| Crystal | Space group | Method | Site moments (Fe) [μB] | Site moments (Pt) [μB] | Site moments (Ga) [μB] |
|---|---|---|---|---|---|
| Fe-Pt-Ga compound Fe2PtGa | P4/mmm | r2SCAN | 2.94 | 0.13 | -0.11 |